Calculated properties

DFT-PBEsol gives orthorhombic MnV3Cr3Ru (space group Pmmm) (remark: doubtful: the cell and its end members may not have kept one structure) an excess enthalpy over a mechanical mixture of Pmmm V4Cr3Ru and Pmmm Mn4Cr3Ru of -37.36 meV atom⁻¹.